Calculated properties

TlBiMnF6 (P-31c) by r2SCAN+U -> site moments (Mn) 4.27 μB
Ti2CrRh5 (Pbam) by DFT (r2SCAN) -> site moments (Cr) 2.78 μB
Mg2ZrFe9 (R-3m) by DFT (r2SCAN) -> site moments (Mg) -0.17 μB, site moments (Zr) -0.61 μB
Mn4SnTe8 (R-3m) by r2SCAN+rVV10 -> site moments (Sn) 0.05 μB
Tl3CeBi2Se6 (C2/m) by r2SCAN+rVV10 -> site moments (Ce) 1.02 μB
Y4GeBi2 (I-42d) by r2SCAN+rVV10 -> site moments (Y) 0.21 μB, site moments (Ge) -0.06 μB, site moments (Bi) -0.04 μB
K3NiPd2O6 (C2/m) by r2SCAN+U -> site moments (Ni) 1.69 μB, site moments (Pd) 0.29 μB
Fe3Co4Pt (P4/mmm) by DFT (r2SCAN) -> site moments (Co) 1.95 μB, site moments (Pt) 0.39 μB